{"compound": "BPt2Yb(11-20) surface", "space_group": "No. 180", "system": "d_slab = 6.2 Å", "method": "HISS", "remark": "doubtful", "mean density of states in a window of roughly ±0.2 eV centred on EF [states/eV per atom]": 0.254}
{"compound": "Au4GaSc2Zn(11-20) surface", "space_group": "No. 166", "system": "d_slab = 4.6 Å", "method": "HSE", "mean density of states in a window of roughly ±0.2 eV centred on EF [states/eV per atom]": 0.488}
{"compound": "Hf2PtV(110) surface", "space_group": "No. 123", "system": "d_slab = 9.2 Å", "method": "r²SCAN", "mean density of states in a window of roughly ±0.2 eV centred on EF [states/eV per atom]": 0.674, "spin polarization ratio near the Fermi energy [%]": -31.68, "largest atomic spin magnetic moment [μB]": 2.315}
{"compound": "Co4Ga3Mg(11-20) surface", "space_group": "No. 166", "system": "d_slab = 8.1 Å", "method": "GGA-PBEsol", "mean density of states in a window of roughly ±0.2 eV centred on EF [states/eV per atom]": 1.194}